## product complex for the gas-phase ligand-exchange reaction TiH2F2 + SiH4 → TiH3F + SiH3F, spin-zero state
r²SCAN-D4//ωB97X-D3(BJ) results
remark: not checked against measurements
relative enthalpy ΔH at 298 K (isolated reactants taken as zero): 57.2 kJ mol⁻¹